We ran optB88-vdW//rev-vdW-DF2 on SiH2I2* → SiHI2* + H* on the Ni-terminated (100) surface of δ-Ni2Si (b < a < c setting) with 5.7 CO/nm² preadsorbed (1.05 nm² of surface per periodic cell) (remark: the same calculation in rev-vdW-DF2 missed its lab check on clean surfaces' barriers; the layer rearranges into a higher form than its reference, and a lower one may exist; it may split as it lands; no saddle was found on the path) and found that its barrier along the proposed path, relative to the adsorbed reactant is 0.00 eV. We ran RPBE//rev-vdW-DF2 on the reaction O2* → 2 O* on Si/Ti-terminated C54-TiSi2(131) (axes a < b < c) (remark: it probably has a faster way to split; no saddle, as the path falls straight to the products) and found that its barrier along the proposed path, relative to the adsorbed reactant is 0.09 eV and its top of the proposed energy profile, with the gas-phase reactant as the zero of energy is -2.41 eV. We ran RPBE//rev-vdW-DF2 on the surface step Al(C2H5)3* → Al(C2H5)2* + C2H5* on NiAl(110), aluminum/nickel-terminated, precovered by 1.2 iPr-dad per nm² (1.64 nm² cell, iPr-dad: 1,4-diisopropyl-1,4-diazabutadiene) (remark: no saddle, and the path may rise further; the reactant is unbound in this method, so this means little) and found that its barrier along the proposed path, relative to the adsorbed reactant is 0.00 eV. We ran optB88-vdW//rev-vdW-DF2 on the reaction Al(C2H5)2Cl* → Al(C2H5)Cl* + C2H5* on Al-terminated D0₂₃-ZrAl3(110) (remark: the same calculation in rev-vdW-DF2 missed its lab check; no saddle was found on the path) and found that its barrier along the proposed path, relative to the adsorbed reactant is 0.01 eV and its top of the proposed energy profile, with the gas-phase reactant as the zero of energy is -1.61 eV. We ran rev-vdW-DF2 on the formation of Co(PF3)4* and H* from CoH(PF3)4* on the Co/Si-terminated CoSi(100) slab at an initial coverage of 12.8 Si* per nm² (1.56 nm² of surface per periodic cell) (remark: this method missed its lab check on clean surfaces' barriers; no saddle was found on the path) and found that its barrier along the proposed path, relative to the adsorbed reactant is 0.43 eV, its E_max(proposed path) − E(separately adsorbed products) is 1.40 eV and its top of the proposed energy profile, with the gas-phase reactant as the zero of energy is -0.26 eV. When the reaction Ta(CH3)3(NH2)Cl2* → Ta(CH3)2(NH2)Cl2* + CH3* on N-terminated ε-TaN(10-11) is calculated with r²SCAN+rVV10//rev-vdW-DF2 (remark: the same calculation in rev-vdW-DF2 missed its lab check; a bond is so stretched that an adsorbate may be little more than its pieces; a pose with a barely broken bond is lower; no saddle was found on the path; further bonds break past the saddle), the barrier along the proposed path, relative to the adsorbed reactant is 0.00 eV. We ran optB88-vdW//rev-vdW-DF2 on the reaction AlH3(N(CH3)3)* → AlH2(N(CH3)3)* + H* on Al-terminated Al3Ta(110) precovered with 17.9 Ta per nm² (1.4 nm² of surface per periodic cell) (remark: the same calculation in rev-vdW-DF2 missed its lab check on clean surfaces' barriers; a bond is so stretched that an adsorbate may be little more than its pieces; an adsorbed state may be short-lived; it may split as it lands; no saddle, as the path falls straight to the products) and found that its barrier along the proposed path, relative to the adsorbed reactant is 0.13 eV. When the reaction SiBrI3* → SiBrI2* + I* on Si-terminated ZrSi2(021) (axes c < a < b) is calculated with rev-vdW-DF2 (remark: this method missed its lab check; an adsorbed state has a lower form, perhaps behind a barrier; no saddle, as the path falls straight to the products; the top lies below the separated reactants or products), the barrier along the proposed path, relative to the adsorbed reactant is -0.01 eV.